crystal & symmetry & case & method & remark & result \\
\hline
FeLa2LiO6 & No. 148 & Re_Fe, on 1 of 4 sublattice sites & DD-r2SCANH & not the ground state & M_tot per cell 7 μB; max. atomic spin moment ms 2.775 μB \\
ordered Sc4.5Al1.5N & No. 164 & Cd_Al (site 2 of 2), on 1 of 6 sublattice sites & hybrid DFT (HSE06) & - & electronic DOS in a window of about ±0.4 eV centered on the Fermi energy 0.628 states/eV per atom \\